Simulation summary

According to rev-vdW-DF2, solid In2(C10H22N2O2)(Me)4 (C10H22N2O2 has SMILES CC(C)(C)N([O-])CCN([O-])C(C)(C)C) (molecular crystal, space group C2/c, 2 formula units per primitive cell, hypothetical packing copied from the Ga analogue) (remark: the real compound may be bridged, and far less volatile) has a closest approach of indium and carbon atoms in different molecules of 3.72 angstrom.

At the rev-vdW-DF2 level, solid In(C9H11F6N2O)(Me)2 (C9H11F6N2O has SMILES CN(C)CCN=C(C=C([O-])C(F)(F)F)C(F)(F)F) (molecular crystal, SG P21/c, 4 f.u./primitive cell, disordered structure treated as ordered) shows a closest approach of indium and carbon atoms in different molecules of 3.74 angstrom.